Calculated properties

We ran sX-LDA on the neutral O vacancy in RbH4VO2F4 (C2/c) (24 atoms/cell) and found that its computed energy of the lowest unoccupied state relative to the highest occupied state is 4.548 eV, its total spin magnetic moment of the cell is 4 μ_B and its maximum spin magnetic moment on a single atom is 1.938 μ_B.
We ran HSE06 hybrid DFT on In6GaAs2Sb5 (R3m) and found that its computed energy of the lowest unoccupied state relative to the highest occupied state is 0.000 eV.
We ran PBEsol0 on the neutral B vacancy in Mg3BN3 (P4/mmm) (56 atoms/cell) and found that its computed energy of the lowest unoccupied state relative to the highest occupied state is 0.000 eV, its total spin magnetic moment of the cell is 3 μ_B and its maximum spin magnetic moment on a single atom is 0.432 μ_B.
When a Ti dopant on a Hg site in Cu2HgSnTe4 (I-42m) (1 out of 4) is calculated with DFT (PBEsol), the computed energy of the lowest unoccupied state relative to the highest occupied state is 0.000 eV.
We ran GAM on a Si dopant on a C site (4-fold site) in Al6C3N2 (R-3m) (1 out of 12) and found that its computed energy of the lowest unoccupied state relative to the highest occupied state is 0.000 eV.
We ran r2SCAN+D3(BJ) on a Si dopant on an Al site (site 2 of 3) in In2Ga2Al3N7 (R3m) (with 16.7% silicon) and found that its computed energy of the lowest unoccupied state relative to the highest occupied state is 0.000 eV.
We ran HSE06 hybrid DFT on the neutral Cl vacancy (5-fold site) in ordered Cs0.5K0.5ClF (I4mm) (30 atoms/cell) and found that its computed energy of the lowest unoccupied state relative to the highest occupied state is 3.047 eV, its total spin magnetic moment of the cell is 1 μ_B and its maximum spin magnetic moment on a single atom is 0.528 μ_B.
When PtRu2NiGe4 (Pm) is calculated with HSE06 hybrid DFT, the computed energy of the lowest unoccupied state relative to the highest occupied state is 0.020 eV.